DFT results

Within TASK, interstitial H near the a-Al₂O₃/a-SiO₂ interface (2.5 Å deep in the amorphous Al₂O₃ measured from interface #2, number of bonds: 1 to O for charge +1 e, 2 to Al for charge -1 e) (remark: one site in one model; a metastable level in HSE06; its depth differs with its charge; the same calculation in HSE06 missed its lab check) is found to have an ε(+1/0) − E_VBM, a-Al₂O₃ of 4.62 eV.